DFT results

Sc3Au2Zn2 (No. 65); r2SCAN; ρλ along the worst axis: 18.5 ×10⁻¹⁶ Ω m²
TiCoIn (No. 63); r2SCAN; ρλ along the worst axis: 47.4 ×10⁻¹⁶ Ω m²